Computed values

Formula  Symmetry  System  Functional  Remark  Result
CsRb₂MgBr₅  Immm  -  r2SCAN+SOC  doubtful  hole effective mass (harmonic mean over directions) 2.299 m₀
YSc₂N₃(100)  P2₁/m  11.3-Å-thick slab  r2SCAN  -  surface energy γ 3.03 J m⁻²
InAl₃AsSb₃(010)  Cm  8.7-Å-thick slab  PBEsol  -  surface energy γ 0.54 J m⁻²
Ti2Nb3N5  C2/m  -  HSEsol  -  calculated Eg 0.00 eV
double perovskite Ca₂ScSbO₆  -  Sn substitutional on Sb, 1/4 substitution  r2SCANh  -  calculated widest band gap in the vicinity of the Fermi level 5.077 eV; calculated E_LUMO − E_HOMO 0.000 eV; net spin magnetization integrated over the cell 1 μB; largest local magnetic moment (spin contribution) 0.148 μB
Mn₄Co₈SnPb₃  Pm3̄m  -  PBEsol  -  volume 13.4 Å^3/atom
LiZrSe₂  P3̄m1  -  PBEsol  -  volume 19.4 Å^3/atom
ordered CdSe₀.₅Te₀.₅  P4/nmm  -  r2SCAN  -  heat of formation -0.50 eV per atom
RuNi2Cu2Al5  -  (110) film, about 8 Å thick (on the ordered crystal's own axes), with Pt for the outermost Al  HSE06  -  work function Φ 4.92 eV
LaHfGe3  P63/mmc  -  PET-MAD-S 1.6 (machine-learned potential)  without LO-TO splitting  highest phonon wavenumber at q = 0 (without LO–TO splitting) 282 cm^-1
CaCu₂Al₂(100)  P4/nmm  8.3-Å-thick slab  LDA  -  calculated Eg 0.00 eV
Sc2AgAl2  P4/mbm  Pt substituting for Ag, 1 in 6  PBEsol  -  electronic density of states near the Fermi level (within about 0.4 eV) 0.724 states/eV per atom
Ti₅V₃Cr₁₆  P4̄3m  -  r2SCAN  doubtful: the reference from which the result counts may be unsound  heat of formation 0.12 eV per atom
Pd₈In₂Bi  P4/mmm  -  r2SCAN  -  lattice parameter along the a axis 4.029 Å; unit-cell edge length c 11.66 Å
Co₂NiCu₅  Pmm2  -  BEEF-vdW  -  electronic density of states near the Fermi level (within about 0.4 eV) 0.752 states/eV per atom; spin polarization ratio near the Fermi energy -42.55 %; largest local magnetic moment (spin contribution) 1.604 μB
LuBiO₄(001)  P2₁/c  7.6-Å-thick slab  TASK  -  electron affinity 5.35 eV
ordered NbAs₀.₁₂₅P₀.₈₇₅  P1  neutral O interstitial defect, 32-atom supercell, referenced to the pure elements  MACE-MPA-0 (machine-learned potential)  -  defect formation enthalpy ΔHf -0.49 eV
Rb₂AgBiCl₆ (rubidium silver bismuth chloride)  I4/m  (100)-oriented surface, 7.3-Å-thick slab  PBEsol  -  electron affinity 3.53 eV
NaLiTaNbTe₄  C2/m  -  SOGGA  doubtful: it includes the strain energy of another functional's geometry  heat of formation -0.59 eV per atom
Ti₃TaAl₄  C2/m  neutral H interstitial defect, 32-atom supercell, referenced to the pure elements  r2SCAN  -  defect formation enthalpy ΔHf 0.01 eV
Mg₃SnSTe₃  Cm  -  HSE06  -  calculated Eg 0.55 eV
SrNbIr2Al  I-4m2  neutral Nb interstitial, 25-atom cell  r2SCAN  -  largest displacement of a host atom 2.629 Å
La₃Sc₂Ge₃  P6₃/mcm  neutral N interstitial defect, supercell size: 32 atoms  HSE06  -  electronic density of states near the Fermi level (within about 0.4 eV) 0.681 states/eV per atom
ScPt₂Zn(100)  I4̄m2  7.6-Å-thick slab  PBEsol  -  surface energy γ 1.90 J m⁻²
ZrMo₃S₇Te  P3m1  neutral S-site vacancy (site 6 of 7), supercell size: 36 atoms  r2SCAN+rVV10  -  electronic density of states near the Fermi level (within about 0.4 eV) 0.260 states/eV per atom
Ga2NAs  Pm  neutral As vacancy (site 3 of 3), 24-atom cell  LDA  -  electronic density of states near the Fermi level (within about 0.4 eV) 0.153 states/eV per atom
Fe3Ge  Pm-3m  Pd substituting for Ge, 1 in 8  PBEsol+DMFT  -  largest persistent d-electron local moment in the paramagnet 1.752 μB; max. d-shell μ_inst 2.311 μB
Cu₂InGaSe₂Te₂(100)  C2  8.8-Å-thick slab  HISS+SOC  -  E_vac − E_VBM 5.40 eV
LaRu₂Ge₂  I4/mmm  -  HSE06  doubtful: it includes the strain energy of another functional's geometry  heat of formation -0.83 eV per atom
Hg₂Zn₆S₅Se₃  R3m  Te substitutional on Se (site 1 of 3), 1/9 substitution  SOGGA  -  calculated E_LUMO − E_HOMO 0.000 eV
FePt₂(001)  I4/mmm  5.7-Å-thick slab  PBEsol  -  net spin moment 1.33 μ_B/atom
C15 NbCr2  Fd-3m  -  optB88-vdW  -  calculated Eg 0.00 eV